Crystal & Space group & Case & Theory & Result \\
\hline
ZnAlAsSe & R3m & - & r2SCAN & density 4.49 g cm⁻³; ΔE vs. competing phases 1 meV atom⁻¹; E_coh per atom 3.35 eV/atom \\
ErNbN2 & P63/mmc & - & r2SCAN & density 10.05 g cm⁻³; ΔE vs. competing phases -34 meV atom⁻¹ \\
Cs6SeCl4 & R-3c & - & r²SCAN+rVV10 & density 3.67 g cm⁻³; E_coh per atom 3.08 eV/atom \\
NiRhP & P4/nmm & - & r2SCAN & density 9.00 g cm⁻³; ΔE vs. competing phases -24 meV atom⁻¹; E_coh per atom 5.20 eV/atom; density of states at the Fermi level 0.12 per eV per atom \\
ZrTi5ON5 & Cm & no spin & r2SCAN & density 5.76 g cm⁻³; E_coh per atom 6.71 eV/atom; density of states at the Fermi level 0.408 per eV per atom \\
Tm2TeO6 & P42/mnm & - & HSE06 & density 7.94 g cm⁻³; ΔE vs. competing phases 53 meV atom⁻¹ \\
Ca2V3O8 & C2/m & - & r2SCAN & density 3.85 g cm⁻³; ΔE vs. competing phases 31 meV atom⁻¹; E_coh per atom 6.07 eV/atom \\
Ca2Rh3As3 & Immm & - & r2SCAN & density 6.80 g cm⁻³; ΔE vs. competing phases 43 meV atom⁻¹; E_coh per atom 4.54 eV/atom; density of states at the Fermi level 0.33 per eV per atom \\
Zn7Be8NiS16 & P1 & no spin & r2SCAN & density 3.40 g cm⁻³; E_coh per atom 3.86 eV/atom; density of states at the Fermi level 0.505 per eV per atom \\
FeIr2 & Immm & - & r2SCAN & density 17.97 g cm⁻³; ΔE vs. competing phases 97 meV atom⁻¹; E_coh per atom 6.35 eV/atom; density of states at the Fermi level 0.95 per eV per atom \\
DyPdTl & P-62m & - & r2SCAN & density 11.95 g cm⁻³; ΔE vs. competing phases -17 meV atom⁻¹; density of states at the Fermi level 0.76 per eV per atom \\
Y3ReB7 & Cmcm & - & r2SCAN & density 6.70 g cm⁻³; ΔE vs. competing phases -29 meV atom⁻¹; E_coh per atom 6.42 eV/atom; density of states at the Fermi level 0.30 per eV per atom \\
Rb8Li8Mg7VO16 & P1 & - & r2SCAN & density 3.50 g cm⁻³; ΔE vs. competing phases 133 meV atom⁻¹; E_coh per atom 4.07 eV/atom \\
La5AlTe4 & I4/m & - & r²SCAN+rVV10 & density 6.05 g cm⁻³; ΔE vs. competing phases 16 meV atom⁻¹; E_coh per atom 5.04 eV/atom; density of states at the Fermi level 0.44 per eV per atom \\
Cs2Zr3Te6 & C2/m & - & r2SCAN & density 5.31 g cm⁻³; ΔE vs. competing phases 14 meV atom⁻¹; E_coh per atom 4.10 eV/atom; density of states at the Fermi level 0.47 per eV per atom \\
Ag18Bi5WSe18 & P1 & - & r²SCAN+rVV10 & density 7.73 g cm⁻³; E_coh per atom 3.16 eV/atom \\